LDA gives Ca2CdI6 in P-31m (remark: doubtful: it includes the strain energy of another functional's geometry) a formation energy per atom of -1.70 eV/atom.

r2SCAN gives Pb2SnMgTe4 in P-1 a cell volume per atom of 32.1 A^3/atom.

SCAN+rVV10 predicts that a neutral N interstitial in Ti8Al4C3N in P2/m (periodic cell with 32 atoms) has an electronic density of states near the Fermi level (within about 0.4 eV) of 0.370 states/eV per atom.

WC predicts that Ga2Al10As3P5Sb4 in Cm (remark: doubtful: it includes the strain energy of another functional's geometry) has a formation energy per atom of -0.32 eV/atom.

r2SCAN predicts that a substitutional Se impurity at the P site in InAl4PAs4 in Cm (1-in-5 replacement) has a substitutional energy of 0.78 eV.

PBEsol gives Cu3ZnAl2 in Imma an electronic density of states near the Fermi level (within about 0.4 eV) of 0.191 states/eV per atom.

PBEsol predicts that neutral antisite At on the Cd sublattice in a sheet of CdAt2 (periodic cell with 36 atoms) has a cell spin magnetic moment of 3 μB and a largest on-site spin moment of 0.962 μB.

N12-SX gives the (110) surface of MgVO3 in Cmcm (9.3 Å film) a calculated E_gap of 3.33 eV.